In₆GaP₅As₂ (space group Cm, No. 8), neutral In monovacancy (site 3 of 6), 42-atom cell, μi = μi(pure element) by rMS-RPBEl (remark: doubtful: it includes the strain energy of another functional's geometry) -> ΔEf 2.80 eV
LaInF₆ (space group Fm3̄m, No. 225), neutral H at an interstitial site, 32-atom cell, μi = μi(pure element) by r2SCAN meta-GGA -> ΔEf 2.23 eV
BaAu2O2 (space group I41/amd), neutral O vacancy, 30-atom cell, from the pure elements by GGA-PBEsol -> ΔEf 1.97 eV
Pt₃Cu₂Al₁₀ (space group I4/mmm, No. 139), neutral Al-on-Pt antisite (site 1 of 2), 30-atom cell, μi = μi(pure element) by r2SCAN+SOC (remark: doubtful: it includes the strain energy of another functional's geometry) -> ΔEf 3.07 eV